K2Cu2GeS4 (space group C222) by DFT-HSE06 → net magnetic moment μ 0.0 Bohr magnetons per atom